Computed values

amorphous gallium-zinc oxide (5:1 Ga:Zn), Ga atom (bonded to 4 O and 1 H; to 4 O without the defect; 1.65 Å from the defect) at interstitial H (charge -1; as H on metal; nearest metals Ga at 1.6 Å, Ga at 1.6 Å, Ga at 2.9 Å, Ga at 3.0 Å and Ga at 3.3 Å) by LAK on r2SCAN geometries (remark: such values missed their lab check; a learned potential made the glass; usually not the lowest form at this charge) -> ⁷¹Ga C_Q 19.0 MHz
amorphous In-Ga-Zn oxide (In:Ga:Zn = 1:4:1), Ga atom (bonded to 4 O at 1.83 to 1.85 Å), defect-free, quenched sample 7 by HSE06 on r2SCAN geometries (remark: such values missed their lab check; a learned potential made the glass) -> ⁷¹Ga C_Q 16.6 MHz